monoclinic MgZnSi2N4 in Pc, vacancy on the N sublattice / the study of a defect in DD-RSH-CAM (with r2SCAN's lattice and size correction) / anion vacancy's donor level below the conduction-band bottom, by DD-RSH-CAM: 1.76 eV / defect's acceptor level by DD-RSH-CAM, above the valence-band top: 4.89 eV / defect's deepest level by DD-RSH-CAM, from the nearer band edge: 1.76 eV